DFT results

[detailed balance with unit sticking on r²SCAN+rVV10//rev-vdW-DF2] OCHCHCO adsorbed on Co(0001) (remark: the same calculation in rev-vdW-DF2 missed its lab check on binding energies): lg(k_des/s⁻¹) at T = 200 °C = -6.0, lg(k_des/s⁻¹) at T = 300 °C = -1.6, lg(k_des/s⁻¹) at T = 400 °C = 1.4
[ωB97M-V without VV10//ωB97X-D3(BJ)] gaseous Ir(CO)(N2), name: carbonyl(dinitrogen)iridium: dipole moment μ = 2.19 D
[DFT (r2SCAN)] a-InGaZnO4 at a low density of 4.75 g/cm³, Ga atom (neighbours O at 1.85, 1.87 and 1.89 Å; H at 1.63 Å; nearest metal Ga at 2.81 Å; 1.63 Å from the defect) at an O vacancy holding one H (charge +1; as H on metal; the missing O was bonded to 1 Ga and 2 Zn; nearest metals Ga at 1.8 Å, Zn at 2.1 Å, Zn at 2.8 Å, In at 3.1 Å and Ga at 3.7 Å) (remark: not checked against measurements; a learned potential made the glass; without the cell's charged background, about 0.2 eV higher per unit of positive charge; with the core hole its sign may differ): Ga 1s binding energy shift in the initial-state approximation, relative to the Ga mean in the pristine film = 1.10 eV, Ga 1s binding energy shift in the initial-state approximation, relative to the same atom without the defect = 0.71 eV
[r²SCAN+rVV10] SiPh(OMe)3 adsorbed on amorphous SiO2 with 4.1 F per nm², coverage 0.69 × 10¹⁴ cm⁻², molecular state (remark: one small patch, and a learned potential made the glass; the surface is metastable, as it has a lower form): distortion energy of the surface on adsorption = 0.07 eV, molecular deformation energy on adsorption = 0.05 eV, interaction energy (E_int) of the distorted fragments, adsorbate and surface = -1.00 eV, nonlocal vdW term of the adsorption energy = -0.70 eV
[ωB97M-V/SMD//B3LYP-D4] reaction of NH2OH, via its O atom, with the SnO2 cluster model Sn(OH)3-OSn(OH)3 that breaks the Sn–O bond in aqueous solution, microsolvated by 3 extra waters, 1 mol/L etchant, metal binds the entering ligand first (remark: this method missed its lab check; the change with temperature is unreliable; the metal has fewer neighbors than in many solids, so may react far more easily than its film; the metal may hold too few waters; ωB97M-V's barriers on metals are below measured ones; forms with a further bridge, which can be much lower, were left out): largest free energy barrier at 80 °C measured from the reactants or any preceding minimum = 54.1 kJ mol⁻¹, decadic logarithm of the Eyring–Polanyi rate per bond in s⁻¹ at 80 °C with etchant at 1 mol dm⁻³ = 4.9
[optB88-vdW//rev-vdW-DF2] MoOCl4 adsorbed on the Mo(110) surface precovered with 5.3 × 10^14 O atoms/cm², simulation cell of 1.12 nm² in the surface plane (remark: the same calculation in rev-vdW-DF2 missed its lab check on clean surfaces; the layer rearranges into a higher form than its reference, and a lower one may exist; an adsorbed state may be short-lived; it may split as it lands): energy of adsorption (negative = exothermic) = -4.82 eV, ΔΔE_ads vs. clean surface (positive = weaker binding) = 1.16 eV
[ωB97X-D3(BJ)] the gas-phase abstraction Ru(C2H5)Cp(CO)2 + NH2 → Ru(CH3CH)Cp(CO)2 + NH3: C–H interatomic distance for the bond that reacts in the first reactant = 1.10 Å, Mayer bond order (MBO) of the reactive C–H bond in the first reactant = 0.95, Ru Hirshfeld charge (first reactant) = 0.33 e, q_Hirshfeld(C) at the reaction site in the first reactant = -0.20 e
[r²SCAN ΔSCF on r²SCAN+rVV10 geometries] bare α-Al2O3 (0001) substrate, Si atom (bonded to 3 H and N, and to O of the surface) of intact adsorbed trisilylamine, θ = 0.73 nm⁻² (remark: not checked against measurements; at best metastable, as a reacted form is lower): ΔBE(Si 2p3/2) vs. Si bonded to 3 H and N in SiH3(NSi2H6)(g) = -0.15 eV, initial-state part of the Si 2p3/2 shift (relative to Si bonded to 3 H and N in gaseous SiH3(NSi2H6)) = 1.04 eV, final-state (screening) part of the Si 2p3/2 shift (relative to Si bonded to 3 H and N in gaseous SiH3(NSi2H6)) = -1.19 eV
[r²SCAN+rVV10] one Ti atom on free-standing graphene with a single C vacancy, at 6% biaxial tension, at the transition state for passing through: vertical distance from the sheet midplane = 0.00 Å, net atomic charge of Ti from Bader analysis = 1.81 e, site-projected moment of Ti (Hirshfeld scheme) = 0.00 μB, spin moment of the whole cell (N↑ − N↓) = 0 μB, nearest-neighbor Ti–C distance = 1.87 Å, sheet deformation energy = 0.52 eV
[r²SCAN + T-matrix and Boltzmann transport] bixbyite In2O3 [Ia-3], N on O's site, charge +3, 2 unpaired electrons, N relaxed off the site, no free-carrier scattering, 1e20 defects/cm³ (remark: this method missed its lab check on dopants that give free carriers; the defect's scattering is probably a little low; leaves out scattering by the defect's spin or reorientation; rough, as an atom is too loosely held to be harmonic): reduction in lattice thermal conductivity at 300 K = 37 %, added lattice thermal resistivity Δ(1/κL) at 300 K = 44 m K/kW
[rev-vdW-DF2] Rh(acac)2(ad) + H(ad) → Rh(acac)(ad) + acacH(ad) on the (111) face of rhodium, Hacac: acetylacetone (enol), acac: acetylacetonate (remark: this method puts whole depositions too far uphill): energy of reaction with all species adsorbed separately = 0.91 eV
[r²SCAN+rVV10] H/Si(001)-(2×1) (fully covered apart from the reacting sites), band of the Si-H stretch of SiH bonded to Cl and two Si (one mode per cell) at the reacting site before the step Cl* + H* → HCl(g) (with one atom from each of two neighbouring top atoms that aren't dimerised (SiH-Cl and SiH-H); each site atom also has an outer H), lateral cell size 2.4 nm² (remark: not checked against measurements; this method's intensities are noisy on Si and Ge, and weak ones by twofold or more): infrared intensity per cell for polarization perpendicular to the surface = 0.8 km/mol
[PBEsol ΔSCF on r²SCAN+rVV10 geometries] bare C54-TiSi2(001), Pt atom (in C3H9Pt; bonded to 3 C, and to 2 Si and Ti of the surface) of reacted Pt(MeCp)Me3 (split into C3H9Pt (on Si and Ti) and C6H7 (on Ti)), coverage 0.64 per nm² (remark: its lab check passed, but had no case like this; the thin slab distorts; the surface is metastable, as it has a lower form; its calibration, in a metal, may not carry over; other products may be lower; less sure for a transition metal in a compound): Pt 4f7/2 binding energy (referenced to the Fermi level, calibrated to one measured line) = 72.77 eV
[CCSD(T)//ωB97X-D3(BJ)] gas-phase dissociative ionization e⁻ + BMe(OEt) → B(OEt) + CH3⁺ + 2 e⁻ (remark: not checked against measurements): thermodynamic threshold energy at 0 K = 12.09 eV
[RPBE//rev-vdW-DF2] elementary step CHCHCHCHCCHC* + O* → CHCCHCHCCHC* + OH* on Ru(10-11): reaction barrier referenced to the separately adsorbed reactants = 1.44 eV
[LAK on r²SCAN geometries] non-crystalline In–Ga–Zn oxide with [In]:[Ga]:[Zn] = 1:1:2, Zn atom (bonded to 4 O at 1.87 to 2.12 Å), undefected host, quenched structure no. 6 (remark: such values missed their lab check; a learned potential made the glass): ⁶⁷Zn NQCC (C_Q) = 26.4 MHz